Relaxed structures from a DFT study of these cases:
- the reaction Cu* + Cl* + CH4(g) → Cu(CH3)* + HCl(g) at a top Cu atom (originally bonded to 3 Cl) on CuCl(110)
- the reaction Cu(CH3)* → Cu vacancy + Cu(CH3)(g) at a top Cu atom (originally bonded to 3 Cl) on CuCl(110)
- the reaction Cu* + Cl* → Cu vacancy + CuCl(g) at a top Cu atom (originally bonded to 3 Cl) on CuCl(110)
- the reaction Cu* + Cl* + CH4(g) → Cu vacancy + Cu(CH3)(g) + HCl(g) at a top Cu atom (originally bonded to 3 Cl) on CuCl(110)
- the etch reaction CuCl(s) + CH4(g) → Cu(CH3)(g) + HCl(g) of bulk CuCl (F-43m)
- a top Cu atom (originally bonded to 3 Cl) carrying 1 CH3 (the surface has 1 Cl fewer) on CuCl(110)

They can include metastable forms and reference structures, such as a clean host or a free molecule. Learned potentials proposed many of the starting structures, and made any amorphous part.

A slab (CCl39Cu40H3), relaxed in r2SCAN+rVV10 with the first 32 atoms held:
83
Lattice="13.0353 0 0 -4.3451 12.2898 0 0 0 27.5" pbc="T T F"
Cl 12.092 0.632 6
Cl 7.573 3.756 6.148
Cl -0.889 9.803 6.06
Cl 0.627 3.82 6.333
Cl 3.107 6.953 6.313
Cl 5.099 0.715 6.448
Cl 9.608 7.147 6.45
Cl 5.309 10.296 6.463
Cu 8.016 5.711 7.099
Cu 1.366 5.764 7.077
Cu 10.294 0.225 7.222
Cu 11.758 2.483 7.181
Cu 5.871 2.699 7.224
Cu 3.611 8.974 7.188
Cu -2.691 9.455 7.328
Cu -1.094 11.67 7.266
Cu 2.145 3.43 7.918
Cu 6.045 8.844 7.964
Cu 6.531 0.424 8.143
Cu -1.965 7.074 8.071
Cl 1.945 0.923 8.221
Cl 4.275 4.064 8.2
Cu 4.342 6.754 8.201
Cu 12.612 0.35 8.257
Cu 8.169 3.28 8.26
Cl 10.572 4.003 8.264
Cu -0.366 9.421 8.283
Cl 8.449 10.142 8.255
Cl 1.986 10.181 8.281
Cl 8.697 0.835 8.622
Cl 6.624 6.789 8.587
Cl 0.17 7.002 8.607
Cu 11.785 2.812 9.724
Cu 5.516 2.936 9.748
Cu 3.311 9.017 9.714
Cu -1.246 12.106 9.822
Cu -3.192 9.314 9.865
Cl 0.958 3.777 9.996
Cl 5.435 9.903 10.14
Cl 5.342 0.698 10.189
Cl 9.862 6.975 10.225
Cl 3.201 6.823 10.266
Cl 11.863 0.658 10.37
Cl 7.584 3.796 10.364
Cl -1.007 9.932 10.431
Cu 5.317 12.101 10.697
Cu 1.007 5.971 10.751
Cu 7.879 6.055 10.809
Cl 2.205 0.833 11.883
Cl 4.275 3.765 11.867
Cl 2.362 10.062 11.911
Cl 8.641 10.054 11.9
Cu 1.815 3.635 12.046
Cl 11.058 3.783 11.966
Cl 6.321 6.996 12.192
Cu 6.322 9.454 12.195
Cl 8.474 0.868 12.302
Cu 10.423 6.018 12.318
Cl -0.239 6.983 12.329
Cu 6.178 0.149 12.357
Cu 0.138 0.202 12.427
Cu 3.987 5.954 12.372
Cu 8.915 3.732 12.473
Cu 0.276 10.106 12.565
Cu 3.939 0.291 13.206
Cu 5.333 2.28 13.183
Cu 1.537 5.897 13.242
Cu 5.459 11.629 13.228
Cu -0.41 2.609 13.313
Cu -2.968 9.084 13.33
Cu 3.983 9.344 13.275
Cu 8.011 5.893 13.354
Cl 7.235 3.818 13.916
Cl 11.71 0.69 14.02
Cl 3.218 7.214 14.048
Cl -1.269 10.342 14.073
Cl 1.254 3.802 14.195
Cl 9.698 7.075 14.214
Cl 5.821 9.798 14.435
H 6.438 0.019 14.528
C 5.561 0.676 14.467
H 5.85 1.581 15.03
H 4.792 0.193 15.092

A slab (CCl39Cu40H3), relaxed in r2SCAN+rVV10 with the first 32 atoms held:
83
Lattice="13.0353 0 0 -4.3451 12.2898 0 0 0 27.5" pbc="T T F"
Cl 12.092 0.632 6
Cl 7.573 3.756 6.148
Cl -0.889 9.803 6.06
Cl 0.627 3.82 6.333
Cl 3.107 6.953 6.313
Cl 5.099 0.715 6.448
Cl 9.608 7.147 6.45
Cl 5.309 10.296 6.463
Cu 8.016 5.711 7.099
Cu 1.366 5.764 7.077
Cu 10.294 0.225 7.222
Cu 11.758 2.483 7.181
Cu 5.871 2.699 7.224
Cu 3.611 8.974 7.188
Cu -2.691 9.455 7.328
Cu -1.094 11.67 7.266
Cu 2.145 3.43 7.918
Cu 6.045 8.844 7.964
Cu 6.531 0.424 8.143
Cu -1.965 7.074 8.071
Cl 1.945 0.923 8.221
Cl 4.275 4.064 8.2
Cu 4.342 6.754 8.201
Cu 12.612 0.35 8.257
Cu 8.169 3.28 8.26
Cl 10.572 4.003 8.264
Cu -0.366 9.421 8.283
Cl 8.449 10.142 8.255
Cl 1.986 10.181 8.281
Cl 8.697 0.835 8.622
Cl 6.624 6.789 8.587
Cl 0.17 7.002 8.607
Cu 5.498 2.896 9.735
Cu 3.36 9.09 9.731
Cu 11.825 2.916 9.765
Cu -3.143 9.238 9.799
Cu -1.25 12.28 9.967
Cl 0.994 3.776 10.053
Cl 5.337 0.688 10.231
Cl 3.211 6.857 10.243
Cl 9.769 6.913 10.169
Cl 5.472 9.938 10.178
Cl 11.882 0.729 10.346
Cl 7.561 3.852 10.324
Cl -1.045 9.994 10.386
Cu 5.379 12.153 10.727
Cu 1.042 5.96 10.756
Cu 7.657 6.155 10.807
Cl 1.991 0.829 11.945
Cl 4.331 3.733 11.868
Cl 2.4 9.923 11.93
Cl 8.739 9.877 11.924
Cl 10.775 3.857 11.962
Cu 1.89 3.346 12.117
Cl 8.465 0.906 12.285
Cu 3.448 5.759 12.288
Cu 9.893 6.06 12.254
Cl -0.153 7.115 12.296
Cl 6.313 7.087 12.342
Cu 6.415 9.742 12.27
Cu 1.738 12.034 12.368
Cu 8.415 12.039 12.434
Cu 8.466 3.334 12.506
Cu 0.259 9.76 12.521
Cu -0.495 3.311 13.192
Cu 6.124 3.365 13.216
Cu 1.021 5.491 13.227
Cu -0.702 12.104 13.162
Cu 5.929 12.072 13.229
Cu 7.476 5.408 13.262
Cu -2.968 8.709 13.392
Cu 3.776 8.836 13.477
Cl 5.311 1.117 13.945
Cl 11.937 1.091 14.009
Cl 3.026 6.879 14.144
Cl -1.303 10.089 14.059
Cl 9.53 6.785 14.293
Cl 5.418 10.101 14.256
Cl 1.37 3.613 14.359
C 7.712 3.74 14.514
H 8.648 3.168 14.608
H 6.97 3.147 15.073
H 7.869 4.642 15.128

A slab (CCl39Cu40H3), relaxed in r2SCAN+rVV10 with the first 32 atoms held:
83
Lattice="13.0353 0 0 -4.3451 12.2898 0 0 0 27.5" pbc="T T F"
Cl 12.092 0.632 6
Cl 7.573 3.756 6.148
Cl -0.889 9.803 6.06
Cl 0.627 3.82 6.333
Cl 3.107 6.953 6.313
Cl 5.099 0.715 6.448
Cl 9.608 7.147 6.45
Cl 5.309 10.296 6.463
Cu 8.016 5.711 7.099
Cu 1.366 5.764 7.077
Cu 10.294 0.225 7.222
Cu 11.758 2.483 7.181
Cu 5.871 2.699 7.224
Cu 3.611 8.974 7.188
Cu -2.691 9.455 7.328
Cu -1.094 11.67 7.266
Cu 2.145 3.43 7.918
Cu 6.045 8.844 7.964
Cu 6.531 0.424 8.143
Cu -1.965 7.074 8.071
Cl 1.945 0.923 8.221
Cl 4.275 4.064 8.2
Cu 4.342 6.754 8.201
Cu 12.612 0.35 8.257
Cu 8.169 3.28 8.26
Cl 10.572 4.003 8.264
Cu -0.366 9.421 8.283
Cl 8.449 10.142 8.255
Cl 1.986 10.181 8.281
Cl 8.697 0.835 8.622
Cl 6.624 6.789 8.587
Cl 0.17 7.002 8.607
Cu 5.494 2.918 9.749
Cu 3.326 9.01 9.7
Cu 11.774 2.855 9.762
Cu -3.206 9.359 9.887
Cu -1.195 12.209 9.862
Cl 0.965 3.781 10.029
Cl 5.355 0.7 10.226
Cl 9.812 6.981 10.176
Cl 5.446 9.903 10.159
Cl 7.587 3.824 10.334
Cl 3.235 6.812 10.27
Cl 11.863 0.685 10.369
Cl -1.04 9.974 10.395
Cu 5.326 12.111 10.692
Cu 1.061 5.979 10.753
Cu 7.791 6.099 10.808
Cl 2.227 0.876 11.925
Cl 4.413 3.788 11.916
Cl 2.328 9.901 11.891
Cl 8.648 10.08 11.925
Cl 10.828 3.829 11.984
Cu 1.69 3.472 12.105
Cu 10.135 6.087 12.236
Cu 6.333 9.528 12.227
Cl 8.437 0.883 12.263
Cl 6.352 7.024 12.285
Cl -0.157 7.06 12.313
Cu 0.131 0.395 12.428
Cu 3.972 5.926 12.396
Cu 1.7 12.006 12.374
Cu 8.576 3.353 12.524
Cu 0.186 9.595 12.536
Cu -0.586 2.779 13.241
Cu 6.231 3.569 13.176
Cu 1.531 5.826 13.243
Cu 9.828 8.736 13.244
Cu 5.484 11.731 13.235
Cu 7.74 5.488 13.3
Cu 3.97 9.298 13.29
Cu -0.651 11.934 13.33
Cl 11.69 0.779 14.026
Cl 5.3 1.056 13.971
Cl 3.215 7.17 14.071
Cl -1.403 9.968 14.063
Cl 1.171 3.799 14.23
Cl 9.54 6.801 14.258
Cl 5.766 9.88 14.437
C 7.753 3.689 14.514
H 8.653 3.061 14.606
H 6.963 3.103 15.019
H 7.937 4.548 15.175

A slab (CCl39Cu40H3), relaxed in r2SCAN+rVV10 with the first 32 atoms held:
83
Lattice="13.0353 0 0 -4.3451 12.2898 0 0 0 27.5" pbc="T T F"
Cl 12.092 0.632 6
Cl 7.573 3.756 6.148
Cl -0.889 9.803 6.06
Cl 0.627 3.82 6.333
Cl 3.107 6.953 6.313
Cl 5.099 0.715 6.448
Cl 9.608 7.147 6.45
Cl 5.309 10.296 6.463
Cu 8.016 5.711 7.099
Cu 1.366 5.764 7.077
Cu 10.294 0.225 7.222
Cu 11.758 2.483 7.181
Cu 5.871 2.699 7.224
Cu 3.611 8.974 7.188
Cu -2.691 9.455 7.328
Cu -1.094 11.67 7.266
Cu 2.145 3.43 7.918
Cu 6.045 8.844 7.964
Cu 6.531 0.424 8.143
Cu -1.965 7.074 8.071
Cl 1.945 0.923 8.221
Cl 4.275 4.064 8.2
Cu 4.342 6.754 8.201
Cu 12.612 0.35 8.257
Cu 8.169 3.28 8.26
Cl 10.572 4.003 8.264
Cu -0.366 9.421 8.283
Cl 8.449 10.142 8.255
Cl 1.986 10.181 8.281
Cl 8.697 0.835 8.622
Cl 6.624 6.789 8.587
Cl 0.17 7.002 8.607
Cu 3.318 9.005 9.703
Cu 5.445 2.908 9.767
Cu 11.879 2.929 9.758
Cu -1.191 12.101 9.783
Cu -3.191 9.357 9.87
Cl 1.017 3.784 10.135
Cl 5.44 9.919 10.149
Cl 5.335 0.686 10.223
Cl 9.807 6.982 10.163
Cl 7.559 3.819 10.325
Cl 3.26 6.814 10.284
Cl 11.859 0.717 10.358
Cl -1.014 9.907 10.417
Cu 1.076 6.04 10.684
Cu 5.332 12.129 10.687
Cu 7.793 6.077 10.794
Cl 2.301 0.596 11.945
Cl 4.393 3.784 11.933
Cl 2.308 9.909 11.897
Cl 8.654 10.063 11.912
Cl 10.776 3.852 11.965
Cu 1.639 2.732 12.126
Cu 10.168 6.136 12.232
Cu 6.347 9.55 12.21
Cl 8.415 0.891 12.254
Cl -0.197 7.018 12.273
Cl 6.379 7.052 12.269
Cu 1.727 12.055 12.34
Cu 0.145 0.436 12.42
Cu 4.089 5.946 12.426
Cu 8.552 3.39 12.513
Cu 0.175 9.445 12.545
Cu -0.666 2.761 13.229
Cu 6.219 3.677 13.15
Cu 1.612 5.993 13.219
Cu 9.784 8.705 13.23
Cu 5.422 11.702 13.225
Cu 7.777 5.539 13.309
Cu 3.994 9.42 13.269
Cu -0.449 11.701 13.569
Cl 11.655 0.766 13.991
Cl 5.3 1.014 14.015
Cl 1.119 3.914 13.97
Cl 3.283 7.237 14.055
Cl -1.383 9.815 14.139
Cl 9.563 6.785 14.286
Cl 5.805 9.88 14.446
C 7.711 3.702 14.502
H 8.591 3.045 14.587
H 6.9 3.127 14.987
H 7.911 4.544 15.178
